{"formula": "Cl-adatom-covered TiSi(210) (Si-terminated, axes b < c < a)", "case": "simulation cell of 0.97 nm² in the surface plane", "xc": "rev-vdW-DF2", "remark": "not checked against measurements", "average formation energy per adsorbate with respect to Cl2 gas, 1.0 adsorbates/nm² [eV]": -2.32, "average formation energy per adsorbate with respect to Cl2 gas, 2.1 adsorbates/nm² [eV]": -2.32, "average formation energy per adsorbate with respect to Cl2 gas, 3.1 adsorbates/nm² [eV]": -2.28, "average formation energy per adsorbate with respect to Cl2 gas, 4.1 adsorbates/nm² [eV]": -2.26, "average formation energy per adsorbate with respect to Cl2 gas, 6.2 adsorbates/nm² [eV]": -2.15, "average formation energy per adsorbate with respect to Cl2 gas, 7.2 adsorbates/nm² [eV]": -2.09}